First-principles data

r2SCAN-D4//ωB97X-D3(BJ) run on gas-phase dissociative electron attachment e⁻ + IrCp(PH3) → IrCp⁻ + PH3 (remark: not checked against measurements) finished: 0 K thermochemical limit for the reaction = 1.31 eV